We ran DFT-PBEsol on the (110) surface of RuNi4Al5 (space group P4/mmm) (6.2 Å film) and found that its average DOS within approximately ±0.2 eV of the Fermi level is 0.530 states/eV per atom.
We ran HSE03 on Ni2Ru5(11-20) (space group R-3m) (5.3 Å slab) (remark: doubtful: it includes the strain energy of another functional's geometry) and found that its surface energy γ is 2.76 J m-2.
When Ir substituting for In in wurtzite InP (space group P63mc) (1 in 18) is calculated with DFT-r2SCAN (remark: doubtful), the net spin magnetic moment per cell is 0.500 μ_B and the max. atomic spin moment m_s is 0.168 μ_B.
We ran DFT-PBEsol on substitutional In on the Ge site (In_{Ge}) (site 3 of 3) in Cu3Ge5K2O14 (space group P-1) (site fraction 1/5) and found that its substitutional energy is 1.74 eV.
We ran DFT-PBEsol on Ca2Cu2Ga(100) (space group Immm) (4.2 Å slab) and found that its surface energy γ is 0.95 J m-2.
We ran TM on InMg2N(11-20) (space group R-3m) (9.6 Å slab) (remark: doubtful: it includes the strain energy of another functional's geometry) and found that its surface energy γ is 1.31 J m-2.
We ran DFT (LDA) on substitutional Zn on the Sn site (Zn_{Sn}) (next to 2 Bi, 6 Sc and 4 Sn) in BiSc2Sn3 (space group I41/amd) (site fraction 1/12) and found that its average DOS within approximately ±0.4 eV of the Fermi level is 0.490 states/eV per atom.
We ran DFT-PBEsol on CaIrTa(100) (space group P4/nmm) (8.9 Å slab) and found that its surface energy γ is 1.71 J m-2.
We ran rev-vdW-DF2 on Ag2AlY3 (space group P4/mmm) and found that its average DOS within approximately ±0.4 eV of the Fermi level is 0.781 states/eV per atom.
When Ga substituting for In in InPS2Se2 (space group P1) (1 in 6) is calculated with DFT-r2SCAN, the lattice constant a is 5.786 angstrom, the cell parameter along the b axis is 5.974 angstrom, the c lattice constant is 6.212 angstrom, the average nearest-neighbor distance at the 4-coordinate dopant site is 2.377 angstrom and the relative change in volume per atom is -1.247 %.
When NiRh2Ta (space group I4/mmm) is calculated with AM05, the calculated E_gap is 0.00 eV.
We ran HSE12 on IrLi2Si3(10-10) (space group P63/mmc) (12.9 Å slab) (remark: doubtful: it includes the strain energy of another functional's geometry) and found that its surface energy γ is 0.99 J m-2.
When substitutional As on the Se site (As_{Se}) (10-fold site) in Bi2O2Se3Sr2 (space group C2/m) (site fraction 1/9) is calculated with DFT-r2SCAN, the calculated width of the largest electronic gap close to E_F is 1.314 eV and the calculated electronic gap between occupied and empty levels is 0.000 eV.
In the lab, undoped Ga2O3 (α, corundum, R-3c) shows a band gap of 5.1 eV. We ran DFT-HSE06 on substitutional Cd on the Ga site (Cd_{Ga}) in corundum-type Ga2O3 (site fraction 1/28) and found that its calculated width of the largest electronic gap close to E_F is 3.647 eV, its calculated electronic gap between occupied and empty levels is 0.000 eV, its net spin magnetic moment per cell is 1 μ_B and its max. atomic spin moment m_s is 0.129 μ_B.
We ran DFT-PBEsol on HfMnSb2(10-10) (space group P-3m1) (6.9 Å slab) and found that its average DOS within approximately ±0.2 eV of the Fermi level is 0.637 states/eV per atom, its spin polarization ratio near the Fermi energy is -3.22 % and its max. atomic spin moment m_s is 3.458 μ_B.
We ran DFT-PBEsol on a neutral Rh vacancy in Ti2RhC (space group R-3m) (28-atom cell) and found that its average DOS within approximately ±0.4 eV of the Fermi level is 0.669 states/eV per atom.
When As5BGa2In2(100) (space group I-4m2) (7.9 Å slab) is calculated with DFT-HSE06, the VBM depth below vacuum is 4.87 eV.
We ran PET-OMat-S (machine-learned potential) on Nb3VAs4Te4 (space group C2) and found that its transverse elastic wave velocity in the polycrystal is 2.789 km s⁻¹ and its θ_D^el is 334.7 K.
We ran DFT (LDA) on neutral interstitial Se (Se_{i}) in Sb3ScSe3Te3 (space group Cm) (30 atoms/cell) and found that its calculated width of the largest electronic gap close to E_F is 0.283 eV and its calculated electronic gap between occupied and empty levels is 0.283 eV.
We ran DFT-PBEsol on Ta7Mo (space group R-3m) and found that its average DOS within approximately ±0.4 eV of the Fermi level is 1.117 states/eV per atom.
When Cl4Gd2S(001) (space group C2/c) (6.8 Å slab) is calculated with DFT-r2SCAN, the magnetic moment per atom is 2.00 μB per atom.
We ran HISS on a (11-20)-oriented slab of BaGa2LaPd2 (t ≈ 9 Å, outermost Ga atoms replaced with Pb) and found that its calculated E_gap is 0.00 eV.
When a neutral vacant Au site (Va_{Au}) (8-fold site) in Au3PtSc4 (space group Pmmm) (32-atom supercell, elemental reference states) is calculated with r2SCAN+rVV10, the formation energy E_f is 1.88 eV.
When substitutional Au on the Pd site (Au_{Pd}) in PdScY (space group Pnma) (site fraction 1/8) is calculated with DFT-PBEsol, the substitutional energy is -0.12 eV.